Calculated properties

harmonic transition-state theory on rev-vdW-DF2 predicts that surface decomposition of SiH3CH3* to SiH2CH3* + H* on the Si termination of tetragonal-phase WSi2(112) (remark: this method missed its lab check on barriers) has a base-10 logarithm of the forward reaction rate constant in s⁻¹ at 200 °C of 8.8, a base-10 logarithm of the forward reaction rate constant in s⁻¹ at 300 °C of 9.3, a base-10 logarithm of the forward reaction rate constant in s⁻¹ at 400 °C of 9.6, a log₁₀(k_−1/s⁻¹), reverse step, per site with θ = 1 for each reacting adsorbate, T = 300 °C of 0.1 and a common logarithm of the reaction probability per molecule striking the surface from the gas at 300 °C of -2.9. PBEsol + Boltzmann transport with a constant mean free path gives the Rh-Hg compound RhHg2 (space group P4/mmm) (r2SCAN-optimized geometry) (remark: not checked against measurements) a transverse Lorentz-force magnetoresistance Δρ/ρ (mean over three axes, B × MFP = 100 T nm) of 1.1 %, a transverse Lorentz-force magnetoresistance Δρ/ρ (mean over three axes, B × MFP = 1000 T nm) of 23 %, a longitudinal orbital MR (three-axis average, field × mean free path = 100 T nm) of 0.26 % and a longitudinal orbital MR (three-axis average, field × mean free path = 1000 T nm) of 7.5 %. HSE06 ΔSCF on r²SCAN+rVV10 geometries gives a Cl atom (in Cl5Si2; bonded to Si, and to Al of the surface; Cl-Si 2.39 Å, Cl-surface Al 2.39 Å) of reacted Si2Cl6 (split into Cl5Si2 (on Al and O) and Cl (on Al)) on bare α-Al2O3(0001) (coverage 0.73 per nm²) (remark: its lab check passed, but had no case like this; other products may be lower) a Cl 2p3/2 binding energy (referenced to the vacuum level of the adsorbate-free surface, calibrated to one measured line) of 203.76 eV. HSE06 on r²SCAN+rVV10 geometries predicts that HfO2:Sc,F (Pbcn, Sc cation fraction 6.25%, F anion fraction 3.12%) (stress-free, Hf30Sc2O62F2 SQS supercell, one configuration) (remark: not checked against measurements) has a calculated energy gap (counting any defect levels) of 6.52 eV. LAK on r²SCAN geometries predicts that an O atom (bonded to 2 In and 1 Zn; 3.35 Å from the defect) at interstitial H (charge -1; as H on metal; nearest metals Zn at 1.7 Å, Zn at 1.7 Å, In at 2.7 Å, In at 3.2 Å and Zn at 3.4 Å) in amorphous In-Ga-Zn oxide (In:Ga:Zn = 2:1:2) (remark: such values missed their lab check; a learned potential made the glass; usually not the lowest form at this charge) has a nuclear quadrupole coupling constant C_Q of ¹⁷O of 3.91 MHz. LAK on r²SCAN geometries predicts that an O atom (bonded to 2 Ga and 1 Zn; 2.47 Å from the defect) at interstitial H (charge -1; as H on metal; nearest metals Ga at 1.8 Å, In at 2.0 Å, Zn at 2.4 Å, In at 2.5 Å and Ga at 2.8 Å) in In-Ga-Zn oxide (amorphous, 3:2:1 metal atomic ratio) (remark: such values missed their lab check; a learned potential made the glass; usually not the lowest form at this charge; includes a lasting rearrangement of the glass; the sign means little, as η is near 1) has a nuclear quadrupole coupling constant C_Q of ¹⁷O of -3.53 MHz. HSE06 ΔSCF gives an O atom (bonded to 2 Si at 1.61 to 1.67 Å with an angle of 125°; 2.3 Å from the defect's centre; 0.8 Å into the amorphous Si3N4 from the interface) at a Si dangling bond (backed by two N and one O) with added Cl (charge 0; 0.1 Å into the amorphous SiO2 from the interface) in a stack of SiO2/Si3N4 (remark: atoms' shifts narrowly missed their lab check; one small model of the interface; includes this model's interface dipole) an O 1s chemical shift from the average binding energy in the bulk-like region of the amorphous SiO2 in the absence of the defect of -0.30 eV. r2SCAN meta-GGA gives the Σ29 (423)[11-2] symmetric tilt grain boundary in diamond-cubic C (remark: from thin grains and few k-points, so it can be tenths of an eV off) a highest occupied level relative to the bulk valence band maximum of -0.20 eV and a lowest empty level relative to the bulk CBM of 0.03 eV. r²SCAN+rVV10 predicts that layered hexagonal AlN (layers constrained to be planar) with 16.7% of the cations replaced by Y atoms that fill adjacent basal planes one after another (unstrained Al40Y8N48 supercell) has an effective coordination number (ECN) of Al of 4.5, a mean bond length at Al sites of 1.983 angstrom, an effective coordination number (ECN) of Y of 4.6, a mean bond length at Y sites of 2.154 angstrom, an effective coordination number (ECN) of N of 4.4 and a mean bond length at N sites of 2.000 angstrom. HSE06 hybrid DFT gives the MgO (B1) Σ3(11-1)/(-1-15)[1-10] ATGB (remark: from thin grains and few k-points, so it can be tenths of an eV off; the two grains' band edges are offset, which narrows the gap) a calculated E_gap of 4.42 eV, a highest occupied level relative to the bulk valence band maximum of 0.11 eV and a lowest empty level relative to the bulk CBM of -1.49 eV. spin-polarized r²SCAN+rVV10 on geometries relaxed without spin gives a shorted capacitor of polar (Pca21) HfO2 (001) between Ta-ended TaN(111) electrodes (8 cation planes thick, rock-salt TaN strained to fit the film, abrupt single-domain model, polarization counted from cubic fluorite) (remark: the same calculation in r2SCAN+rVV10 missed its lab check; an electrode reconstructed; includes any change in the interface's bonding) an n-type SBH difference between polarization states (away from minus toward the electrode) of -0.67 eV. r2SCAN meta-GGA gives an In atom (bonded to 5 O; 3.88 Å from the defect) at an O vacancy holding one H (charge +1; as H on metal; the missing O was bonded to 4 Ga; nearest metals Ga at 1.8 Å, Ga at 2.0 Å, Ga at 2.2 Å, Ga at 2.2 Å and Ga at 3.3 Å) in non-crystalline In-Ga oxide of metal composition In:Ga = 1:2 (remark: not checked against measurements; a learned potential made the glass; without the cell's charged background, about 0.2 eV higher per unit of positive charge; with the core hole its sign may differ) an In 1s XPS binding energy shift (initial-state approximation) referenced to the mean of all In sites in the defect-free film of -0.08 eV and an initial-state In 1s core-level binding energy shift relative to the same atom in the defect-free structure of -0.04 eV. LAK on r²SCAN geometries gives an O atom (bonded to 2 Ga and 1 Zn at 1.84 to 1.92 Å) in low-density amorphous structure of InGaZnO4 at 5.24 grams per cubic centimetre (quenched, defect-free, sample ID 4) (remark: such values missed their lab check; a learned potential made the glass) a nuclear quadrupole coupling constant C_Q of ¹⁷O of 4.93 MHz. r²SCAN + transition-state theory with a kT/h prefactor gives intact Ga–O bond near the amorphous Al2O3/amorphous InGaZnO4 interface (1.1 Å into the amorphous InGaZnO4 from interface 2, total charge 0, reaction: Ga-O + H2 → Ga-H + H-O) (remark: one path at one site in one model; may include a change elsewhere in the stack; the bonds that change differ from those named; not checked against measurements) a log10 of the zero-point-energy-corrected forward reaction frequency in Hz (s⁻¹) at 125 °C of 6.1 and a log10 of the zero-point-energy-corrected forward reaction frequency in Hz (s⁻¹) at 400 °C of 9.1. r²SCAN+rVV10 with HSE06 band edges predicts that Pd on W's site in 2H-WSe2 (space group P63/mmc) (remark: a charge may not be stable) has a lowest stable net charge of -2 e. harmonic transition-state theory on optB88-vdW//rev-vdW-DF2 gives Si2H6* → SiH3SiH2* + H* on Mo(110) already carrying 10.7 × 10¹⁴ F adatoms/cm² (A = 1.12 nm²) (remark: the same calculation in rev-vdW-DF2 missed its lab check on clean surfaces' barriers; the layer has a lower arrangement that the search missed; any barrier to entering the layer is left out) a common logarithm of the reaction probability per surface collision from the gas phase at 300 °C, layer blocking not included of 0.0. r²SCAN+rVV10 gives SiCl4 adsorption on Si(100)-2×1 with a single H on each atom of every dimer (molecularly adsorbed at 0.85 per nm²) (remark: not checked against measurements) a ΔE_ads (negative means binding) of -0.30 eV. RPBE gives As in place of Si at the CoSi(001) (B20) / TiN(111) (Ti-terminated) coincidence interface (1 solute per 1.15 nm², 6:15 surface unit cell match, twist angle 0°, TiN strain 1.5% and -2.4%) (remark: not checked against measurements; an idealized interface, with no sites tried inside the TiN; the interface was relaxed in a higher electronic state) a solute binding energy at the most stable site relative to a substitutional site in bulk CoSi, negative if bound of -0.81 eV. r²SCAN on r²SCAN+rVV10 geometries predicts that a surface N atom (bonded to 2 H and Si, and to W of the adsorbate; donating 2 H bonds to N; 0.1 Å below the adsorbate-free surface's top heavy atom) beside intact adsorbed WF6 on (0001)-oriented β-Si3N4 with surface concentrations of 6.0 × 10¹⁴ NH2/cm² and 6.0 × 10¹⁴ NH/cm² (surface coverage 0.67 nm⁻²) has an atoms-in-molecules (AIM) charge on N in the ground state of -1.56 e and a Bader charge of N with the core hole (hole charge included) of -1.43 e. HSE06 on r²SCAN+rVV10 geometries gives a free-standing (110) slab of tetragonal (P42/nmc) ZrO2 with 6 cation layers (Miller indices referred to a 3.6 × 3.6 × 5.2 Å cell, under +1.5% biaxial strain, clean surfaces, symmetry-constrained) (remark: not checked against measurements) an energy of the corresponding bulk at the same strain with respect to unstrained monoclinic (P21/c) bulk of 118.3 meV per cation. rev-vdW-DF2 gives the reaction Ir(acac)2* + O* → Ir(acac)* + CH3C(O)2CHC(CH3)O* on Ir(211) (acac: acetylacetonate) (remark: this method missed its lab check; the barrier may be far too high, as the path may not begin at the reactant's lowest pose) an activation barrier from reactants adsorbed at infinite separation of 2.25 eV. GGA-PBEsol predicts that polar orthorhombic HfO2 (space group 29) with cation-site Sr at 3.12% and compensating O vacancies on 1.56% of the O sublattice (+2% biaxially strained (111) film, disorder represented by a single Hf31SrO63 SQS, concerted polarization flip, polar and spacer layers exchanging roles) (remark: the same calculation in r2SCAN+rVV10 missed its lab check; another path to the same state is lower; real films switch at far lower fields) has a homogeneous-switching coercive field from the path's steepest slope, forward of 12.6 MV/cm and an ideal coercive field from the steepest point of the switching energy profile, backward of 12.9 MV/cm. ωB97M-V/SMD//B3LYP-D4 gives the first transition state in the aqueous cleavage of the Si-N bond of Si(NH2)3-NHSiH3 (a cluster model of silicon nitride) by HF with H3PO4 (3 further explicit waters, etchant at 1 mol/L, its parts already together, associative path; at this point: Si-F forms) (remark: the vibrations don't confirm a saddle) a Wiberg bond index (WBI) for the Si-N bond to the departing group of 0.89, an IAO charge on the central Si atom of 1.80 e, an IAO partial charge of the leaving nitrogen atom of -1.17 e and a Si-F WBO (bond being formed) of 0.08. ωB97M-V/SMD//B3LYP-D4 with 12 explicit outer waters gives the substitution of NH3 for H2O in aqueous [Ru(NH3)3(H2O)3]²⁺ to form [Ru(NH3)4(H2O)2]²⁺ (remark: this method missed its lab check; the method's mean absolute error on like measurements is 1.8 log units) a lg K for complex formation at 25 °C of 6.0 and a ΔG° of reaction at 25 °C of -34.1 kJ/mol. r²SCAN ΔSCF on r²SCAN+rVV10 geometries predicts that an N atom (bonded to 2 C and Hf, and to Ru of the surface; one of 3 alike) of intact adsorbed Hf(NEtMe)4 on clean (0001) surface of ruthenium (surface coverage 0.63 nm⁻²) (remark: not checked against measurements) has a core-level N 1s binding-energy shift (relative to N bonded to 2 C and Hf in gaseous Hf(NEtMe)4, after adding the adsorbate-free surface's work function) of 0.89 eV, an initial-state part of the N 1s shift (relative to N bonded to 2 C and Hf in gaseous Hf(NEtMe)4, after adding the adsorbate-free surface's work function) of 3.10 eV and a final-state (screening) part of the N 1s shift (relative to N bonded to 2 C and Hf in gaseous Hf(NEtMe)4, after adding the adsorbate-free surface's work function) of -2.21 eV. r²SCAN+rVV10 predicts that rutile TiO2 with 2 Ti replaced by Al and 1 oxygen vacancy in a supercell of 8 formula units (epitaxial (101) film at a biaxial strain of 0%, most stable of the arrangements tested, Cm phase) (remark: not checked against measurements) has an average distance from Al to its bonded neighbors of 1.873 angstrom, a minimum first-shell bond length R_min of Al of 1.781 angstrom, an ECN of Al of 5.4, a maximum displacement of aluminum atoms from their ideal sites of 0.29 angstrom, an average distance from Ti to its bonded neighbors of 1.927 angstrom and a minimum first-shell bond length R_min of Ti of 1.750 angstrom. CCSD(T)//PBE0-D3(BJ) gives the gas-phase reaction Sn(tBu)(NMe2)3 + NH3 → Sn(tBu)(NH2)(NMe2)2 + HNMe2 (remark: not checked against measurements) a ΔrH(298 K) of 0.4 kJ/mol. r²SCAN with spin–orbit coupling predicts that the Lu-Ni-Al compound LuNiAl4 (space group Cmcm) (at the r2SCAN equilibrium geometry, lattice constants ordered a < c < b) has a v_F (Fermi-surface average) of 6.71 ×10⁵ m/s. ωB97X-D3(BJ) predicts that the reactant complex of the gas-phase silylation IrCl3 + SiH4 → Ir(SiH3)Cl2 + HCl (triplet) has an Ir–Cl distance (bond broken in the reaction) of 2.22 angstrom, a Mayer bond index of the Ir-Cl bond that the reaction cleaves of 1.02, a H–Si distance (bond broken in the reaction) of 1.86 angstrom, a Mayer bond index of the H-Si bond that the reaction cleaves of 0.32, an Ir-Si bond distance (bond that forms during the reaction) of 2.45 angstrom and a Mayer bond order of the Ir–Si bond formed in the reaction of 0.68. r2SCAN meta-GGA gives polar o-phase ZrO2 with Ce on 12.5% of cation sites, the dopants occupying neighbouring cation planes one after another, perpendicular to the Pca2_1 c axis (Zr28Ce4O64 cell at zero stress, coherent polarization reversal along the Pbcm pathway, O ions moving across the cation planes) (remark: the same calculation in r2SCAN+rVV10 missed its lab check; real films switch at far lower fields) a homogeneous-switching coercive field from the path's steepest slope, forward of 13.6 MV/cm and an ideal coercive field from the steepest point of the switching energy profile, backward of 13.6 MV/cm. r²SCAN on r²SCAN+rVV10 geometries predicts that a C atom (bonded to 2 O, and to Si of the surface) of intact adsorbed CO2 on pristine NiSi(010) in the Pnma setting with b as the smallest lattice parameter (surface coverage 0.89 nm⁻²) (remark: the thin slab distorts; the surface is metastable, as it has a lower form) has an atoms-in-molecules (AIM) charge on C in the ground state of 1.03 e, a Bader charge of C with the core hole (hole charge included) of 0.19 e and a Bader electrons gained by the adsorbate upon core-hole creation (overestimates the charge transfer) of 0.80. scalar-relativistic r²SCAN gives a single gas-phase pair of neutral K and Lu atoms (lowest state found, positive when the dipole vector (− to +) points toward Lu) a dipole moment at a separation of 0.3 Å of -1.53 D, a dipole moment at a separation of 0.35 Å of -3.08 D, a dipole moment at a separation of 0.4 Å of -2.12 D, a dipole moment at a separation of 0.45 Å of -2.46 D, a dipole moment at a separation of 0.5 Å of -2.75 D and a dipole moment at a separation of 0.6 Å of -2.81 D.